Simulation summary

* amorphous InGaZnO4 of low density (5.24 g/cm³), In atom (bonded to 6 O; 3.83 Å from the defect) at interstitial H (charge +1; as a hydroxyl; nearest metals Ga at 2.5 Å, Ga at 2.6 Å, Zn at 2.6 Å, In at 2.7 Å and Ga at 2.9 Å): HSE06 on r²SCAN geometries (remark: such values missed their lab check, which had only other elements; a learned potential made the glass) quadrupole coupling constant C_Q of ¹¹⁵In 259 MHz
* amorphous In-Ga-Zn oxide (In:Ga:Zn = 2:2:1), In atom (bonded to 6 O at 2.09 to 2.43 Å), defect-free, quenched sample 2: r²SCAN with semicore states (remark: such values missed their lab check, which had only other elements; a learned potential made the glass; the sign means little, as η is near 1) quadrupole coupling constant C_Q of ¹¹⁵In 177 MHz
* amorphous multicomponent oxide with In, Ga and Zn cations in a mole ratio of 3:1:1, In atom (with a share of the trapped electrons; neighbours O at 2.12, 2.17, 2.19, 2.36 and 2.41 Å; nearest metal In at 3.04 Å; 3.37 Å from the defect) at interstitial H (charge -1; as a hydroxyl; nearest metals In at 2.5 Å, In at 2.6 Å, In at 2.7 Å, Zn at 2.8 Å and In at 2.8 Å): LAK on r²SCAN geometries (remark: such values missed their lab check, which had only other elements; a learned potential made the glass; metals trap two of the electrons, and in HSE06 such forms are almost never as stable as charge +1; includes a lasting rearrangement of the glass) quadrupole coupling constant C_Q of ¹¹⁵In -209 MHz, η_Q 0.34
* amorphous multicomponent oxide with In, Ga and Zn cations in a mole ratio of 3:1:2, In atom (bonded to 6 O; 3.65 Å from the defect) at an O vacancy holding two H (charge 0; as two H on metals; the missing O was bonded to 1 In, 1 Ga and 2 Zn; nearest metals Zn at 1.9 Å, Ga at 1.9 Å, Zn at 2.2 Å, In at 2.8 Å and Ga at 3.4 Å): HSE06 on r²SCAN geometries (remark: such values missed their lab check, which had only other elements; a learned potential made the glass) quadrupole coupling constant C_Q of ¹¹⁵In -305 MHz